{"formula": "amorphous 10:1:1 indium-gallium-zinc oxide", "case": "Zn atom (bonded to 4 O; 3.82 Å from the defect) at an O vacancy holding two H (charge +2; as one H on metal and a hydroxyl; the missing O was bonded to 3 In and 1 Ga; nearest metals Ga at 1.8 Å, In at 2.2 Å, In at 2.5 Å, In at 2.8 Å and In at 3.6 Å)", "xc": "DFT (r2SCAN)", "remark": "such values missed their lab check; a learned potential made the glass; includes a lasting rearrangement of the glass", "quadrupole coupling C_Q of ⁶⁷Zn [MHz]": 26.7, "field-gradient asymmetry η": 0.62}
{"formula": "the gas-phase ligand exchange WHF5 + SiH4 → WH2F4 + SiH3F", "xc": "transition-state theory with Eckart tunneling on PW6B95-D3(BJ)//ωB97X-D3(BJ)", "remark": "not checked against measurements", "log10 of the rate constant in cm³ molecule⁻¹ s⁻¹ (100 °C, high-pressure limit)": -17.2, "log10 of the rate constant in cm³ molecule⁻¹ s⁻¹ (200 °C, high-pressure limit)": -16.5, "log10 of the rate constant in cm³ molecule⁻¹ s⁻¹ (300 °C, high-pressure limit)": -16.0, "log10 of the rate constant in cm³ molecule⁻¹ s⁻¹ (400 °C, high-pressure limit)": -15.6}